formula; symmetry; system; functional; remark; result; measured
monoclinic NbTaAu2Ag4Se3S5; Pm; -; r²SCAN; -; "crystal density 5.560 g/cm^3; mean nearest-neighbour distance 2.432 Å; unit-cell edge length a 5.926 Å; b 8.851 Å; length of lattice vector c 8.523 Å; conventional unit cell angle β 90.90 degrees"; -
orthorhombic GaIn2Ir3Fe3Ti3; Imm2; -; r²SCAN; -; "crystal density 11.54 g/cm^3; mean nearest-neighbour distance 2.597 Å; unit-cell edge length a 4.314 Å; b 12.94 Å; length of lattice vector c 6.120 Å; mean nearest-neighbour (NN) distance of gallium for a coordination number of 8 2.586 Å"; -
rhombohedral AlTe; R-3m; started as R-3m; r²SCAN+D3(BJ); -; "crystal density 4.096 g/cm^3; mean nearest-neighbour distance 2.608 Å; unit-cell edge length a 4.092 Å; length of lattice vector c 25.93 Å; shortest Al nearest-neighbor distance 2.541 Å"; -
Hg3Ga3SbAs2Te3; Cm; -; r²SCAN; -; "crystal density 6.854 g/cm^3; mean nearest-neighbour distance 2.599 Å; unit-cell edge length a 7.465 Å; b 12.94 Å; length of lattice vector c 7.755 Å; conventional unit cell angle β 108.6 degrees"; -
tetragonal TaScO4; I41/amd; -; HSE; -; "crystal density 6.109 g/cm^3; mean nearest-neighbour distance 1.882 Å; unit-cell edge length a 6.890 Å; length of lattice vector c 6.639 Å; mean bond length between the Ta site and its 4 nearest neighbours 1.841 Å"; -
trigonal Ga2Pd2HfLa; P-3m1; -; r²SCAN; -; "crystal density 9.176 g/cm^3; mean nearest-neighbour distance 2.738 Å; unit-cell edge length a 4.416 Å; length of lattice vector c 7.177 Å; mean bond length between the Hf site and its 12 nearest neighbours 2.910 Å"; -
CuPt3Cd8; Pm-3m; -; r²SCAN; -; "crystal density 10.07 g/cm^3; mean nearest-neighbour distance 2.722 Å; unit-cell edge length a 6.343 Å; mean nearest-neighbour (NN) distance of platinum for a coordination number of 8 2.760 Å; mean nearest-neighbour (NN) distance of copper for a coordination number of 8 2.709 Å"; -
rhombohedral ScGa5InSb7; R3m; -; r²SCAN; -; "crystal density 5.254 g/cm^3; mean nearest-neighbour distance 2.690 Å; unit-cell edge length a 4.408 Å; length of lattice vector c 76.66 Å; mean bond length between the Sc site and its 4 nearest neighbours 2.828 Å"; -
TaW2C2; Immm; -; r²SCAN; -; "crystal density 15.84 g/cm^3; mean nearest-neighbour distance 2.129 Å; unit-cell edge length a 3.022 Å; b 4.343 Å; length of lattice vector c 9.147 Å; mean bond length between the Ta site and its 4 nearest neighbours 2.171 Å"; -
orthorhombic Ni5Cr; Cmmm; -; r²SCAN; -; "crystal density 8.823 g/cm^3; mean nearest-neighbour distance 2.466 Å; unit-cell edge length a 3.506 Å; b 10.52 Å; length of lattice vector c 3.526 Å; mean bond length between the Cr site and its 12 nearest neighbours 2.489 Å"; -
Cs3Na3H4F2; Amm2; -; r²SCAN; -; "crystal density 3.058 g/cm^3; mean nearest-neighbour distance 2.446 Å; unit-cell edge length a 5.818 Å; b 5.778 Å; length of lattice vector c 16.47 Å; mean nearest-neighbour (NN) distance of cesium for a coordination number of 6 2.974 Å"; -
cubic CdPd7; Fm-3m; +1.2% uniaxial strain along [110]; r²SCAN; -; "crystal density 11.55 g/cm^3; mean nearest-neighbour distance 2.786 Å; minimum first-shell distance around Pd 2.786 Å; longest Pd–neighbour distance in the first coordination sphere 2.823 Å; average Poisson strain -0.446 %"; -
orthorhombic Zn2Sr; Cmmm; -; r²SCAN; doubtful: the cell's symmetry or starting geometry may have kept it from a lower structure; "crystal density 4.834 g/cm^3; mean nearest-neighbour distance 2.853 Å; unit-cell edge length a 4.493 Å; b 7.820 Å; length of lattice vector c 4.270 Å; mean bond length between the Zn site and its 4 nearest neighbours 2.791 Å"; -
trigonal SiRu2O6; P-31m; -; r²SCAN; -; "crystal density 6.586 g/cm^3; mean nearest-neighbour distance 1.824 Å; unit-cell edge length a 4.688 Å; length of lattice vector c 4.322 Å; mean bond length between the Si site and its 6 nearest neighbours 1.777 Å"; -
A15 IrNb3; -; -; r²SCAN; -; "crystal density 11.45 g/cm^3; mean nearest-neighbour distance 2.651 Å; unit-cell edge length a 5.150 Å; mean nearest-neighbour (NN) distance of iridium for a coordination number of 12 2.879 Å"; density = 11.52 g/cm³, a = 5.135 Å (A15)
orthorhombic AgPdTi4; Cmmm; -; r²SCAN; -; "crystal density 6.797 g/cm^3; mean nearest-neighbour distance 2.809 Å; unit-cell edge length a 4.152 Å; b 11.50 Å; length of lattice vector c 4.153 Å; mean bond length between the Ti site and its 12 nearest neighbours 2.858 Å"; -